DFT results

amorphous In-Ga-Zn-O (In:Ga:Zn = 2:2:1), Ga atom (bonded to 4 O; 3.60 Å from the defect) at interstitial H (charge -1; as H on metal; nearest metals Ga at 1.6 Å, In at 1.9 Å, Ga at 2.7 Å, Zn at 3.1 Å and Ga at 3.2 Å) by r2SCAN meta-GGA (remark: not checked against measurements; a learned potential made the glass; usually not the lowest form at this charge; without the cell's charged background, about 0.2 eV higher per unit of positive charge; with the core hole its sign may differ) -> initial-state contribution to the Ga 1s binding energy shift from the average over Ga atoms in the defect-free film -0.40 eV, Ga 1s BE shift (initial state only, same atom, defective minus pristine) -0.06 eV
isolated neutral Al–Ru diatomic system, energies in the center-of-mass system, classical scattering by the repulsive branch of the lowest state identified by scalar-relativistic CCSD(T) (remark: not checked against measurements; a point of its curve is missing; less sure, as one determinant describes the pair poorly) -> momentum-transport cross section for collisions at 300 eV 2.18 Å², momentum-transport cross section for collisions at 1000 eV 1.07 Å², momentum-transport cross section for collisions at 3000 eV 0.514 Å²
gallium arsenide (GaAs) (P63mc, hexagonal), Holt-type inversion domain boundary on (10-10) by r2SCAN meta-GGA (remark: not checked against measurements) -> planar fault energy 454 mJ/m²
the gas-phase reaction Al(hfac)(CH3)2 → Al(hfac)(CH3) + CH3, hfac: hexafluoroacetylacetonate by a collision-limit estimate on r2SCAN-D4//PBE0-D3(BJ) with Lindemann falloff (remark: not checked against measurements) -> upper-limit log10 k (k in s⁻¹) at 300 °C with 100 Pa of N2 as bath gas -3.4
ferroelectric t-PbZr0.5Ti0.5O3(001) (P4mm) between (001)-oriented copper plates with no voltage across them, 17 cation planes thick, ending in (Zr,Ti)O2, ordered alloy, fcc Cu strained to fit the film, abrupt single-domain model by r2SCAN+rVV10 (remark: not checked against measurements) -> electrode ε2 (lower principal value, matched to film, tensile +) 0.0 %, major principal strain imposed on the electrode to fit the film (positive in tension) 0.0 %
Mg and Zr co-doped wurtzite GaN (16.7% and 16.7% of cation sites, respectively), (0001) film, +2% epitaxial strain, one Ga32Mg8Zr8N48 SQS supercell by r2SCAN+rVV10 (remark: not checked against measurements) -> ε⊥^S (static, E ⊥ c) 11.22, c-axis static dielectric constant, strain-clamped 14.97
gaseous WF6(PMe3), name: hexafluoro(trimethylphosphine)tungsten by ωB97M-V//ωB97X-D3(BJ) -> E_cation(relaxed, weakly bound fragments) − E_cation(neutral geometry) -3.00 eV, energy change on geometry relaxation after vertical electron attachment to the neutral (anion breaks into loosely associated fragments) -1.05 eV
Cl-covered m-HfO2(-111) (terminal: 2.3 nm⁻², bridging: 6.9 nm⁻²), bis(ethylcyclopentadienyl)ruthenium adsorbed, surface cell area 1.31 nm², p = 10 Pa by transition-state theory on HSE06-D3(BJ)//r2SCAN+rVV10 (remark: not checked against measurements; includes the strain of a crowded layer) -> log10 of the equilibrium fractional coverage by the intact molecule at 250 °C, ignoring reactions -6.1
gas-phase reaction [ZnCl(OAc)]2 → 2 ZnCl(OAc) by r2SCAN-D4//PBE0-D3(BJ) (remark: not checked against measurements) -> ΔH_diss(298 K) 118.3 kJ/mol
amorphous SiO2 surface at a coverage of 4.1 OH per nm², C atom (in C4H12NSi; bonded to 3 H and C; one of 2 alike) of the adsorbed product of the step O-H* + SiH2(NEt2)2 → O-SiH2(NEt2)* + HNEt2, adsorbed at a surface density of 0.69 × 10¹⁴ per cm² by HSE06 ΔSCF on r2SCAN+rVV10 geometries (remark: not checked against measurements; one small patch, and a learned potential made the glass; the surface is metastable, as it has a lower form; the product may have lower forms) -> core-level C 1s binding-energy shift (relative to C bonded to 3 H and C in gaseous SiH2(NEt2)2) -0.03 eV
glassy Ga2O3, Ga atom (bonded to 4 O and 1 H; to 5 O without the defect; 1.97 Å from the defect) at an O vacancy holding two H (charge 0; as two H on metals; the missing O was bonded to 4 Ga; nearest metals Ga at 1.8 Å, Ga at 2.1 Å, Ga at 2.2 Å, Ga at 2.3 Å and Ga at 3.2 Å) by r2SCAN meta-GGA (remark: not checked against measurements; a learned potential made the glass; with the core hole its sign may differ) -> initial-state contribution to the Ga 1s binding energy shift from the average over Ga atoms in the defect-free film 0.28 eV, Ga 1s BE shift (initial state only, same atom, defective minus pristine) 0.35 eV
Ti (P63/mmc, hexagonal), random substitution of titanium by phosphorus, 6.2 defects per 100 lattice sites, static lattice, directionally averaged by PBEsol + Kubo-Greenwood (remark: not checked against measurements; many defects may have changed form on relaxing; a cell changed shape, which a film might not allow) -> residual resistivity ρ0 144 μΩ·cm, ρ_res/c (c = defect concentration) 23 μΩ cm per % of sites
the gas-phase ion-pair formation e⁻ + CFCl2Br → CFCl2⁺ + Br⁻ + e⁻ by B2GP-PLYP-D3(BJ)//ωB97X-D3(BJ) (remark: not checked against measurements) -> thermochemical onset at 0 K 7.38 eV
Cl-elimination step SiCl3N(C(CH3)(NCH3))(CH3)(ad) → SiCl2N(C(CH3)(NCH3))(CH3)(ad) + Cl(ad) on the Ni/Si termination of NiSi(111) by optB88-vdW//rev-vdW-DF2 (remark: not checked against measurements; a lower, chelated state may have been missed) -> reaction energy for separately adsorbed reactants and products -1.76 eV
gas-phase reaction cyclo[C(CH3)CH2CH2CH2CH2CH] → cyclo[C(CH3)CHCH2CH2CH2CH] + H by rev-vdW-DF2//PBE0-D3(BJ) (remark: not checked against measurements) -> reaction enthalpy ΔrH at T = 298 K 346.0 kJ/mol
amorphous In-Ga-Zn oxide (In:Ga:Zn = 5:1:6), Zn atom (bonded to 3 O; to 4 O without the defect; 1.88 Å from the defect) at an O vacancy (charge 0; the missing O was bonded to 1 In and 3 Zn; nearest metals In at 1.5 Å, Zn at 1.8 Å, Zn at 1.9 Å, Zn at 2.6 Å and Zn at 3.0 Å) by LAK on r2SCAN geometries (remark: such values missed their lab check; a learned potential made the glass; the sign means little, as η is near 1) -> ⁶⁷Zn quadrupole coupling C_Q (eQV_zz/h) -22.3 MHz
In-Zn-O in the amorphous phase (In:Zn at. ratio 1:2), In atom (bonded to 5 O at 2.06 to 2.23 Å), pristine, quenched model 2 by HSE06 on r2SCAN geometries (remark: such values missed their lab check, which had only other elements; a learned potential made the glass) -> ¹¹⁵In NQCC (C_Q) -119 MHz
added Rh atom in a-Al2O3, q = 0, mean over supercells by PBEsol on r2SCAN geometries (remark: not checked against measurements; a learned potential made the glass) -> migration barrier over 10 Å from the lowest-energy site 2.30 eV
SrNbO3 (Pnma), r2SCAN structure, axes a < c < b by LAK + Boltzmann transport with a constant mean free path (remark: the same calculation in r2SCAN missed its lab check) -> ordinary RH at 295 K (H ∥ a, low-field limit, negative if electron-like) -3.07 ×10⁻¹⁰ m³/C, ordinary Hall coefficient for B ∥ b and ωcτ ≪ 1 at 295 K (RH < 0 for electrons) -3.12 ×10⁻¹⁰ m³/C, RH (ordinary, B → 0, B ∥ c, T = 295 K, negative if electron-like) -3.06 ×10⁻¹⁰ m³/C, ordinary RH at 295 K (low-field limit, directional average, negative if electron-like) -3.08 ×10⁻¹⁰ m³/C
lutetium molybdenum antimonide (Lu6MoSb2) (P-62m, hexagonal), structure optimized with r2SCAN by PBEsol + Boltzmann transport with a constant mean free path (remark: not checked against measurements; without dispersion, so weakly bound layers or chains may lie too far apart) -> relative resistivity change in a transverse magnetic field (orbital effect, averaged over three axes, B times mean free path of 100 T nm) 3.5 %, relative resistivity change in a transverse magnetic field (orbital effect, averaged over three axes, B times mean free path of 1000 T nm) 150 %, ordinary (orbital) longitudinal magnetoresistance averaged over three axes at a field–mean-free-path product of 100 T nm 1.2 %, ordinary (orbital) longitudinal magnetoresistance averaged over three axes at a field–mean-free-path product of 1000 T nm 21 %
Si0.5Ge0.5(100)-2×1 capped with one H per dimer atom, etch step (*Ge)2(*SiH)GeF + HF(g) → (*Ge)2GeF2 + *SiH2 (HF breaking the Ge-Si dimer bond), surface area of 1.22 nm² per cell by RPBE//r2SCAN+rVV10 (remark: not checked against measurements; one random arrangement of the alloy) -> energy of adsorption before the reaction step (negative if bound) -0.17 eV, reaction energy from the separated reactants to the product -0.28 eV
a-InGaZnO4 (cooling rate 3 K/ps), O atom (bonded to 1 In, 1 Ga and 2 Zn; 2.88 Å from the defect) at an O vacancy holding two H (charge +2; as one H on metal and a hydroxyl; the missing O was bonded to 2 In, 1 Ga and 1 Zn; nearest metals Ga at 1.9 Å, Zn at 2.1 Å, In at 2.3 Å, In at 2.5 Å and Zn at 3.3 Å) by r2SCAN meta-GGA (remark: such values missed their lab check; a learned potential made the glass) -> ¹⁷O NMR quadrupolar coupling parameter C_Q 1.84 MHz, quadrupolar asymmetry parameter ηQ 0.29
fcc Cu(001) / bcc W(001) junction, stack order bottom → top, 8:5 coincidence-lattice match, strained by at most 0.5%, twist angle 18° between consecutive crystals' close-packed rows by r2SCAN meta-GGA (remark: this method missed its lab check; an idealized interface; it has moments that may be an artifact) -> work of adhesion of W on Cu 3.66 J/m^2
isolated Cu adatom at a close-packed step edge of Ir(100) by RPBE -> energy change for attachment to the step from the lower terrace, relative to the terrace site -0.168 eV